DFT results

HfRuTe4(100) slab in Pnma by r2SCAN+rVV10 → valence band maximum below the vacuum level 5.1 eV
Mn2Ti3O8(110) slab in P4332 by r2SCAN meta-GGA → valence band maximum below the vacuum level 6.1 eV
BaSnAs2 in I-42d, (110) surface by r2SCAN+rVV10 → valence band maximum below the vacuum level 4.0 eV
Si2O(BO3)2 in P321, (10-10) surface by r2SCAN meta-GGA → valence band maximum below the vacuum level 8.6 eV
Tl2Hf2O5(100) slab in P-1 by r2SCAN meta-GGA → valence band maximum below the vacuum level 5.0 eV
FeO(ClO4) in C2/c, (100) surface by r2SCAN+U+rVV10 → valence band maximum below the vacuum level 7.7 eV
CoAsP in Pbca, (001) surface, no spin by r2SCAN meta-GGA → valence band maximum below the vacuum level 5.2 eV
Gd2YO3ClF2(0001) slab in P-3m1 by r2SCAN+rVV10 → valence band maximum below the vacuum level 8.4 eV
La3WO6Cl3(10-10) slab in P63/m by r2SCAN+rVV10 → valence band maximum below the vacuum level 6.8 eV
CdPtO2(OH)2(100) slab in C2/c by r2SCAN+rVV10 → valence band maximum below the vacuum level 5.1 eV
GaTe(0001) slab in R-3m by r2SCAN+rVV10 → valence band maximum below the vacuum level 5.1 eV [measured: GaTe (C2/m): ionisation energy = 4.95 eV]
Cs2ZnTe2(010) slab in Ibam by r2SCAN+rVV10 → valence band maximum below the vacuum level 3.5 eV
SrMg2AlN3(101) slab in Pnnm by r2SCAN meta-GGA → valence band maximum below the vacuum level 3.6 eV
BaZnS2 in Pnma, (101) surface by r2SCAN meta-GGA → valence band maximum below the vacuum level 4.7 eV
Te3S2O15(001) slab in P-1 by r2SCAN+D4 → valence band maximum below the vacuum level 9.7 eV
V2WMo2O12(001) slab in P21/c by r2SCAN+rVV10 → valence band maximum below the vacuum level 6.0 eV
RbReO4(001) slab in I41/a by r2SCAN+rVV10 → valence band maximum below the vacuum level 7.8 eV
CuAl3O6(10-1) slab in C2 by r2SCAN+U → valence band maximum below the vacuum level 6.4 eV
Nd2GaAlO6 in P21/c, (11-2) surface by r2SCAN meta-GGA (remark: 4f levels left out) → valence band maximum below the vacuum level 6.6 eV
Hg3BeSe4(001) slab in I-42m by r2SCAN+rVV10 → valence band maximum below the vacuum level 5.5 eV
orthorhombic perovskite CaTiO3(100) slab by r2SCAN meta-GGA → valence band maximum below the vacuum level 6.4 eV
BiHgO2Cl(100) slab in P21/m by r2SCAN+D4 → valence band maximum below the vacuum level 6.8 eV
Na2HgSn2F12(01-12) slab in R-3 by r2SCAN+rVV10 → valence band maximum below the vacuum level 8.9 eV
BaMn(PO4)2 in C2/m, (11-2) surface by r2SCAN+U → valence band maximum below the vacuum level 7.5 eV